DFT results

compound	system	theory	remark	electric quadrupole coupling constant C_Q of the O-17 nucleus [MHz]	quadrupolar asymmetry
a-InGaZnO (In:Ga:Zn = 1:4:1)	O atom (bonded to 2 Ga and 2 Zn; to 3 Ga without the defect; 1.74 Å from the defect) at an O vacancy (charge +2; the missing O was bonded to 1 In, 1 Ga and 1 Zn; nearest metals Ga at 2.0 Å, Zn at 2.3 Å, In at 2.8 Å, Ga at 3.1 Å and Zn at 3.1 Å)	DFT-r2SCAN	such values missed their lab check; a learned potential made the glass; includes a lasting rearrangement of the glass; the sign means little, as η is near 1	2.91	0.90